{"formula": "N2 Ta1 Ti2 V1", "sg": "P4mm, tetragonal", "case": "-0.5% biaxial strain in the (100) plane", "xc": "GGA-PBEsol", "reflectance at 589 nm [%]": 54.09, "refractive index at 589 nm": 2.854, "extinction coefficient at 589 nm": 3.165, "refractive index at 193 nm": 1.576, "extinction coefficient at 193 nm": 2.261}
{"formula": "ordered SnW0.5Mo0.5Te4", "sg": "P3m1, trigonal", "xc": "TASK", "reflectance at 589 nm [%]": 37.02, "refractive index at 589 nm": 2.978, "extinction coefficient at 589 nm": 1.757, "refractive index at 193 nm": 1.218, "extinction coefficient at 193 nm": 1.980}
{"formula": "Al4 Co1 Ni1 Rh2", "sg": "P4/mmm, tetragonal", "xc": "GGA-PBEsol", "reflectance at 589 nm [%]": 47.48, "refractive index at 589 nm": 2.658, "extinction coefficient at 589 nm": 2.619, "refractive index at 193 nm": 2.209, "extinction coefficient at 193 nm": 1.958}
{"formula": "Ag1 Sb1 Se2", "sg": "P4mm, tetragonal", "xc": "rev-vdW-DF2", "reflectance at 589 nm [%]": 54.73, "refractive index at 589 nm": 2.165, "extinction coefficient at 589 nm": 3.019, "refractive index at 193 nm": 1.180, "extinction coefficient at 193 nm": 1.680}
{"formula": "ZnO2", "sg": "Pa-3", "xc": "r²SCAN", "reflectance at 589 nm [%]": 11.09, "refractive index at 589 nm": 1.998, "extinction coefficient at 589 nm": 0.000, "refractive index at 193 nm": 2.409, "extinction coefficient at 193 nm": 0.309}
{"formula": "In3 N7 Sc4", "sg": "I4/mmm, tetragonal", "case": "at 12 GPa", "xc": "HSE", "reflectance at 589 nm [%]": 24.26, "refractive index at 589 nm": 2.941, "extinction coefficient at 589 nm": 0.029, "refractive index at 193 nm": 2.860, "extinction coefficient at 193 nm": 1.688}
{"formula": "Cd1 Se3 Sn2", "sg": "I4/mmm, tetragonal", "xc": "SCAN", "reflectance at 589 nm [%]": 55.28, "refractive index at 589 nm": 4.510, "extinction coefficient at 589 nm": 3.159, "refractive index at 193 nm": 1.175, "extinction coefficient at 193 nm": 1.592}
{"formula": "Ni1 P3 Sn2", "sg": "Cm, monoclinic", "xc": "GGA-PBEsol", "reflectance at 589 nm [%]": 45.68, "refractive index at 589 nm": 3.586, "extinction coefficient at 589 nm": 2.318, "refractive index at 193 nm": 1.143, "extinction coefficient at 193 nm": 2.299}
{"formula": "C1 Ga2 Hf6", "sg": "P4/mmm, tetragonal", "xc": "r²SCAN-L", "reflectance at 589 nm [%]": 51.61, "refractive index at 589 nm": 3.898, "extinction coefficient at 589 nm": 2.869, "refractive index at 193 nm": 1.479, "extinction coefficient at 193 nm": 2.370}
{"formula": "In1 Pt2 Ti2", "sg": "P4/mbm, tetragonal", "xc": "GGA-PBEsol", "reflectance at 589 nm [%]": 57.24, "extinction coefficient at 589 nm": 3.504, "refractive index at 193 nm": 1.040, "extinction coefficient at 193 nm": 2.259}
{"formula": "Ba1 Cu1 Zn2", "sg": "Cmcm, orthorhombic", "xc": "GGA-PBEsol", "reflectance at 589 nm [%]": 60.10, "refractive index at 589 nm": 1.794, "extinction coefficient at 589 nm": 3.190, "refractive index at 193 nm": 0.828, "extinction coefficient at 193 nm": 1.426}
{"formula": "Sn3SeTe2", "sg": "I4/mmm", "xc": "GGA-PBEsol", "reflectance at 589 nm [%]": 71.72, "refractive index at 589 nm": 3.568, "extinction coefficient at 589 nm": 5.440, "refractive index at 193 nm": 1.181, "extinction coefficient at 193 nm": 2.003}